DFT results

Crystal & Symmetry & Method & Heat of formation [eV atom⁻¹] \\
\hline
B₄CeFe₃O₁₂ & R32 & r2SCAN+U & -2.50 \\
V6Cr5Ir & Immm & DFT-r2SCAN & -0.17 \\